| Crystal | Symmetry | System | Theory | Remark | Average electronic part of the relative permittivity | Mean long-wavelength refractive index |
|---|---|---|---|---|---|---|
| rhombohedral HgBe3S3Se | R3m, No. 160 | uniaxial [11-20] strain of +2%, laterally clamped | GGA-PBEsol | doubtful | 6.560 | 2.561 |